Computed values

r²SCAN gives an arsenic-on-zinc substitution in ZnTe (zinc telluride) [F-43m] (charge state +1) a displacement of As from the lattice site of 0.00 Å.